First-principles data

compound & case & functional & remark & oxygen-17 quadrupolar coupling C_Q [MHz] & asymmetry parameter of the nuclear quadrupole interaction \\
\hline
amorphous In-Zn oxide (In:Zn = 1:5) & O atom (bonded to 1 In and 3 Zn at 1.97 to 2.16 Å), defect-free, quenched sample 1 & r²SCAN & such values missed their lab check; a learned potential made the glass & -2.68 & 0.29 \\